Computed values

a-InGaZnO (In:Ga:Zn = 3:1:1), In atom (bonded to 5 O; to 6 O without the defect; 2.65 Å from the defect) at interstitial H (charge +1; as a hydroxyl; nearest metals Zn at 2.3 Å, Zn at 2.5 Å, In at 2.6 Å, In at 2.8 Å and In at 2.8 Å) | r²SCAN (remark: such values missed their lab check, which had only other elements; a learned potential made the glass; includes a lasting rearrangement of the glass; the sign means little, as η is near 1) | C_Q (e²qQ/h) of ¹¹⁵In 201 MHz | asymmetry η_Q of the quadrupole coupling tensor 0.93
zinc-blende GaP (space group F-43m), Cr on Ga's site, charge -2, spin 5/2, about Td symmetry, nucleus: Ga with 4 P at 2.31 to 2.38 Å, 3.83 Å from the atom with the most spin, mean of 12 alike | PBEsol on HSE06 geometries (remark: the isotropic part lacks core polarization) | ⁶⁹Ga isotropic hyperfine coupling 40.4 MHz | axial hyperfine coupling constant b of ⁶⁹Ga (with A∥ = a + 2b) 0.56 MHz
w-aluminum nitride, aluminum self-interstitial (Al_{i}), net spin 0 μB at charge +1 and 1 μB at charge 0 | r²SCAN (remark: such values missed their lab check) | relaxation energy in charge state +1, from the equilibrium geometry of charge state 0 0.98 eV | dimensionless Huang–Rhys coupling constant S for the defect relaxing in charge state +1 from its charge 0 geometry 26 | effective phonon frequency ħΩ for charge state +1 in the +1/0 configuration coordinate diagram 33 meV | effective phonon frequency ħΩ for charge state 0 in the +1/0 configuration coordinate diagram 37 meV | free-to-bound emission linewidth at 0 K (hole capture in charge state 0) 0.49 eV
zinc-blende gallium(III) arsenide, silicon–zinc complex (Si_{As}–Zn_{Ga}), charge -1, spin 1/2, about C3v symmetry, nucleus: Ga with 1 Si at 2.38 Å and 3 As at 2.46 to 2.49 Å, 2.38 Å from the atom with the most spin, mean of 3 alike | r²SCAN on HSE06 geometries | atomic spin population (Voronoi partitioning) 0.012 electrons
near-interfacial O_i defect in an a-HfO2/a-InGaZn4O7 stack, 1.0 Å into the amorphous InGaZn4O7 from interface 2, bonded to 2 O at charge +2, bonded to 2 Hf + 1 Zn at charge -2 | HSE06 (remark: one site in one model; the glass itself may hold the carrier; includes a wider rearrangement of the stack; the defect moves or rebonds away from this site; not converged with the cell's size; its depth differs with its charge; this method missed its lab check) | (0/-2) charge transition level above the a-InGaZn4O7 VBM 2.05 eV | depth of the (0/-2) defect level below the conduction band edge of amorphous InGaZn4O7 0.42 eV | (0/-2) charge transition level above the a-HfO2 VBM 2.07 eV | depth of the (0/-2) defect level below the conduction band edge of amorphous HfO2 3.48 eV
Ge-Si bond oxidation by H2O2 + NH3 in water (SiGe, cluster model Ge(OH)3-SiH3), 3 further explicit waters, etchant at 1 mol/L, its parts already together, multistep oxidation | ωB97M-V/SMD//B3LYP-D4 (remark: this method missed its lab check; ωB97M-V's barriers for Ge and SiGe are far above those from measured etch rates) | gas-phase ΔE_el part of the activation Gibbs energy at 25 °C 116.0 kJ mol⁻¹ | implicit solvation contribution to the free energy barrier at 25 °C -43.4 kJ mol⁻¹ | zero-point energy contribution to the Gibbs free energy of activation at 25 °C -7.4 kJ mol⁻¹ | thermal enthalpy part of the Gibbs energy barrier at 25 °C 1.3 kJ mol⁻¹ | −TΔ‡S (25 °C) -2.0 kJ mol⁻¹
amorphous ternary oxide containing indium and gallium in a mole ratio of 1 to 5, O atom (bonded to 3 Ga at 1.85 to 1.99 Å), defect-free, quenched sample 7 | HSE06 on r²SCAN geometries (remark: such values missed their lab check; a learned potential made the glass) | ¹⁷O QCC (C_Q) 6.63 MHz
ordered Hf0.5Zr0.5O2 (space group Pc, No. 7), carbon–nitrogen complex (C_{O}–N_{O}), polar orthorhombic phase, Hf and Zr in alternate (001) planes, charge +3, at a 4-fold site of O and a 3-fold site of O, C1 symmetry, local vibrational mode: the highest of 3, shared by the defect's C and N | r²SCAN (remark: the structure may be metastable in r2SCAN) | kinetic energy distribution (KED) fraction for the C atom in the defect 0.55 | kinetic energy distribution (KED) fraction for the N atom in the defect 0.45
gold substituting for silicon with added hydrogen close to the interface between Si4O5N2 and Si(001), 3.4 Å into the Si from interface 1 | HISS (remark: one site in one model; not checked against measurements) | ΔE_rxn for passivation (ref. molecular H2, E_F at Si midgap, neg. = exothermic) -0.32 eV
the reaction CO* → C* + O* on Si-terminated TaSi2(10-12) precovered with 5.9 O per nm², 1.53 nm² cell | r²SCAN+rVV10//rev-vdW-DF2 (remark: the same calculation in rev-vdW-DF2 missed its lab check on clean surfaces' barriers; the barrier may be too high, as the path starts above the reactants' lowest state; the surface itself rearranges; any barrier to entering the layer is left out) | transition-state energy relative to the gas-phase reactant -0.23 eV
cubic rhodium aluminide (space group Pm-3m, No. 221), vanadium at the rhodium position | RPBE on r²SCAN geometries (remark: not checked against measurements) | solution energy of V relative to bulk V and bulk Rh 2.00 eV
amorphous SiO2 with 4.1 OH per nm², reaction O-H* + O-Co(iPr-amd)* → (O)2Co* + HiPr-amd (later ligand exchange; following O-H* + Co(iPr-amd)2 → O-Co(iPr-amd)* + HiPr-amd; the grafted Co is bonded to one O of the surface; iPr-amd = N,N'-diisopropylacetamidinato), 1.45 nm² cell | r²SCAN+rVV10 (remark: its electronic state is in doubt; may be largely strain; one patch of a glass that a learned potential made; the initial surface has a lower form; the reference surface isn't in its lowest form) | difference in zero-point energy between the separated products and the reactant state (products minus reactant) 0.03 eV